First-principles data

Compound & System & Functional & Remark & Result \\
\hline
interstitial N near the interface of amorphous HfO2 on amorphous In3GaZn2O8 & 0.6 Å into the amorphous In3GaZn2O8 from interface 2, bonded to 2 O at charge +3, bonded to 2 Hf + 1 In + 1 O at charge -1 & DFT-r2SCAN & one site in one model; a metastable level in HSE06; the glass itself may hold the carrier; includes a wider rearrangement of the stack; not converged with the cell's size; the same calculation in HSE06 missed its lab check & E$_{t}$ − E$_{v}$ (+2/0), a-In$_{3}$GaZn$_{2}$O$_{8}$ 1.01 eV \\
extra O atom at an interstitial site near the amorphous Al$_{2}$O$_{3}$/amorphous In$_{3}$GaZn$_{2}$O$_{8}$ interface & 3.6 Å into the amorphous Al2O3 from interface 1, bonded to 1 Al + 1 In + 1 O at charge +1, bonded to 3 Al at charge -2 & TASK & one site in one model; the glass itself may hold the carrier; the same calculation in HSE06 missed its lab check & E$_{t}$ − E$_{v}$ (0/-2), a-In$_{3}$GaZn$_{2}$O$_{8}$ 0.74 eV \\